In2GaAlSb4 (P3m1) by SevenNet-0 (machine-learned potential) => Voigt–Reuss–Hill shear modulus 13.20 GPa, VRH Young's modulus 35.66 GPa, stiffness matrix element C11 56.61 GPa, stiffness matrix element C12 31.90 GPa, stiffness matrix element C13 29.43 GPa, stiffness matrix element C33 63.55 GPa
orthorhombic InAl₅Sb₆ (C222), +2.4% uniaxial strain parallel to [100] by HSE06@PBE => calculated direct band gap 1.643 eV